DFT results

compound & symmetry & case & theory & remark & unit-cell parameter a [angstrom] & unit-cell edge length b [angstrom] & cell parameter along the c axis [angstrom] & average bond length at the dopant site (2 nearest neighbors) [angstrom] & relative change in volume per atom [%] \\
\hline
Ca2RuAg3O6 & #12 & Cd at the Ag position (Cd_Ag) (3-fold site), site fraction 1/9 & r2SCAN & not the ground state & 5.742 & 10.00 & 6.539 & 2.042 & 0.115 \\